DFT results

| Formula | Symmetry | Case | Functional | Remark | Energy of substitution [eV] |
|---|---|---|---|---|---|
| CsCl-type rhodium aluminide | - | Rh-site Co (Co_Rh), 1 out of 16 | GGA-PBEsol | - | 1.1 |
| Pt3Al | P4/mbm | Be substituting for Pt (site 3 of 3), 1 in 24 | LDA | doubtful: it includes the strain energy of another functional's geometry | -0.2 |